In the lab, Co (Fm-3m) shows a Debye temperature of 410 K (cubic). GGA-PBEsol gives fcc Co a Debye temperature ΘD from the average sound velocity of 539.1 K.